| Compound | Space group | Case | Functional | Remark | Result |
|---|---|---|---|---|---|
| clean GaN(10-10) slab | - | surface Ga atom (bonded to 3 N, and to O of the adsorbate; 0.1 Å above the adsorbate-free surface's top heavy atom) beside reacted H2O (split into OH (on Ga) and H (on N)), coverage 1.01 per nm² | PBEsol ΔSCF on r2SCAN+rVV10 geometries | its lab check passed, but had no case like this; its calibration, in a metal, may not carry over; other products may be lower | BE(Ga 2p3/2) relative to E_vac of the surface prior to adsorption (single-line experimental calibration) 1121.63 eV |
| C | Fd-3m | Au on C's site, charge 0, spin 3/2, about Td symmetry, nucleus: C with 4 C at 1.54 to 1.56 Å, 2.96 Å from the atom with the most spin, mean of 12 alike | HSE06 hybrid DFT | - | isotropic HFCC for ¹³C 4.15 MHz; dipolar ¹³C hyperfine coupling constant T (A∥ = a_iso + 2T) -0.41 MHz; net spin within the atom's Voronoi cell 0.017 electrons; l = 0 projected spin population in the atom's PAW sphere 0.002 electrons; site-projected net spin of p character (PAW sphere) 0.010 electrons |